{"compound": "GaMo2O6", "space_group": "Pc", "method": "r2SCAN+U", "volume [Å³ per atom]": 10.9}
{"compound": "Cs3YBr6", "space_group": "P21/c", "method": "DFT (r2SCAN)", "volume [Å³ per atom]": 44.3}
{"compound": "K2MnN2H2", "space_group": "Ibam", "method": "DFT (r2SCAN)", "volume [Å³ per atom]": 14.4}
{"compound": "ordered MgSe0.2S0.8", "space_group": "R-3m", "method": "r2SCANh", "volume [Å³ per atom]": 18.1}
{"compound": "RbRhF4", "space_group": "I4/mcm", "method": "DFT (r2SCAN)", "volume [Å³ per atom]": 15.5}
{"compound": "KSrCuMoO6", "space_group": "F-43m", "method": "DFT (r2SCAN)", "volume [Å³ per atom]": 11.8}
{"compound": "TaRu2", "space_group": "Immm", "method": "DFT (r2SCAN)", "volume [Å³ per atom]": 15.0}
{"compound": "KBe2F5", "space_group": "P-3", "method": "DFT (r2SCAN)", "volume [Å³ per atom]": 12.6}